Calculated properties

crystal; symmetry; case; method; remark; result
intermetallic La₂Cu₃Ga₆; P31m, no. 157; -; HSE06; -; electronic DOS in a window of about ±0.4 eV centered on the Fermi energy 0.447 states/eV per atom
intermetallic Zr₅CoPb₃; P6₃/mcm, no. 193; aluminum substituting for cobalt, 1-in-4 replacement; rev-vdW-DF2; -; electronic DOS in a window of about ±0.4 eV centered on the Fermi energy 0.844 states/eV per atom
intermetallic YNiSn; P31m, no. 157; neutral tin-on-nickel antisite (next to 6 Sn and 3 Y), 27-atom supercell; HSE06; -; electronic DOS in a window of about ±0.4 eV centered on the Fermi energy 0.274 states/eV per atom
TaMo₃Se₈ (tantalum molybdenum selenide); Pmm2, no. 25; chlorine substituting for selenium (site 3 of 4), 1-in-16 replacement; HSEsol; -; electronic DOS in a window of about ±0.4 eV centered on the Fermi energy 0.259 states/eV per atom
intermetallic Ba₃LaAu₄; P4/mmm, no. 123; silver substituting for gold (8-fold site), 1-in-16 replacement; r2SCAN; -; electronic DOS in a window of about ±0.4 eV centered on the Fermi energy 0.736 states/eV per atom
rutile-type WO₂; -; sulfur substituting for oxygen, 6.25% S substitution; r2SCAN; doubtful: the cells may differ in a second way, such as a distortion that only some of them made, so their differences needn't come from the stated change; electronic DOS in a window of about ±0.4 eV centered on the Fermi energy 0.291 states/eV per atom
AgBrCl; -; neutral Br vacancy in a sheet, 36-atom cell; LDA; -; electronic DOS in a window of about ±0.4 eV centered on the Fermi energy 0.791 states/eV per atom
BaAg₂CuF₈ (barium silver copper fluoride); I4̄, no. 82; -; r2SCAN; -; "electronic DOS in a window of about ±0.4 eV centered on the Fermi energy 0.242 states/eV per atom; near-EF spin polarization 8.11 %; largest atomic spin magnetic moment 0.738 Bohr magnetons"
intermetallic Mo₅Sn; Cmmm, no. 65; -; r2SCAN; -; electronic DOS in a window of about ±0.4 eV centered on the Fermi energy 0.810 states/eV per atom
Mo₂RuNiSi₂ (molybdenum ruthenium nickel silicide); R3m, no. 160; -; PBEsol; -; "electronic DOS in a window of about ±0.4 eV centered on the Fermi energy 0.919 states/eV per atom; near-EF spin polarization 6.14 %; largest atomic spin magnetic moment 0.303 Bohr magnetons"
intermetallic Zr₆InAl; P4/mmm, no. 123; lead substituting for indium, 1-in-4 replacement; r2SCAN; -; electronic DOS in a window of about ±0.4 eV centered on the Fermi energy 0.896 states/eV per atom
NbRhCo2; P4/mmm; neutral Rh vacancy, 32-atom cell; r2SCAN; -; electronic DOS in a window of about ±0.4 eV centered on the Fermi energy 0.856 states/eV per atom
BaZn2Bi2; I4/mmm; P substituting for Bi, 25% P; r2SCAN+D4; doubtful; electronic DOS in a window of about ±0.4 eV centered on the Fermi energy 0.258 states/eV per atom
A15 Ti3Ir; Pm-3n; -; HISS; -; electronic DOS in a window of about ±0.4 eV centered on the Fermi energy 0.783 states/eV per atom
1T-PtTe₂; -; germanium substituting for platinum, 1-in-9 replacement; rev-vdW-DF2; -; electronic DOS in a window of about ±0.4 eV centered on the Fermi energy 0.364 states/eV per atom
Ir2Si; Pnma; Sb substituting for Ir (site 1 of 2), 1 in 16; r2SCAN+SOC; -; electronic DOS in a window of about ±0.4 eV centered on the Fermi energy 0.450 states/eV per atom
6R-TaS₂; -; -; optB88-vdW; -; electronic DOS in a window of about ±0.4 eV centered on the Fermi energy 0.536 states/eV per atom
Ca₆Pd₂Ge (calcium palladium germanide); P31m, no. 157; -; HSEsol; -; electronic DOS in a window of about ±0.4 eV centered on the Fermi energy 0.464 states/eV per atom
Sc₂VInN (scandium vanadium indium nitride); P4/mmm, no. 123; neutral indium vacancy, 30-atom supercell; PBEsol; -; "electronic DOS in a window of about ±0.4 eV centered on the Fermi energy 0.693 states/eV per atom; near-EF spin polarization -19.23 %; total magnetization of the cell 7.56 Bohr magnetons; largest atomic spin magnetic moment 0.944 Bohr magnetons"
Zr₆NiGe₂ (zirconium nickel germanide); P6̄2m, no. 189; -; LDA; -; electronic DOS in a window of about ±0.4 eV centered on the Fermi energy 1.088 states/eV per atom
TiTa₂WN₄ (titanium tantalum tungsten nitride); P3m1, no. 156; niobium substituting for tantalum (site 1 of 2), 1-in-8 replacement; r2SCAN; -; electronic DOS in a window of about ±0.4 eV centered on the Fermi energy 0.242 states/eV per atom
intermetallic LaRh₂Pt₃; Cmmm, no. 65; -; r2SCAN+rVV10; -; electronic DOS in a window of about ±0.4 eV centered on the Fermi energy 0.733 states/eV per atom
NbWS4; P1; -; r2SCAN; -; electronic DOS in a window of about ±0.4 eV centered on the Fermi energy 0.425 states/eV per atom
WAs2; C2/m; Li substituting for W, 1 in 12; AM05; -; electronic DOS in a window of about ±0.4 eV centered on the Fermi energy 0.380 states/eV per atom